pair of neutral O and Bi atoms in vacuum, lowest electronic state found, relative to the separate atoms; scalar-relativistic Hartree-Fock (remark: not checked against measurements; lacks spin-orbit coupling, which matters here); pair potential V(r) at r = 0.9 Å: 137.5 eV; pair potential V(r) at r = 1 Å: 87.64 eV; pair potential V(r) at r = 1.1 Å: 55.71 eV; pair potential V(r) at r = 1.2 Å: 33.81 eV; pair potential V(r) at r = 1.3 Å: 19.77 eV; pair potential V(r) at r = 1.4 Å: 11.03 eV
clean Cu(111), O atom (in C8H8O2Ru; bonded to C; one of 2 alike) of reacted tricarbonyl(1,3-cyclohexadiene)ruthenium (split into C8H8O2Ru (on Cu) and CO (on Cu)), coverage 1.14 per nm²; PBEsol ΔSCF on r2SCAN+rVV10 geometries (remark: not checked against measurements; other products may be lower); core-level O 1s binding-energy shift (relative to O bonded to C in gaseous Ru(chd)(CO)3, after adding the adsorbate-free surface's work function): -2.23 eV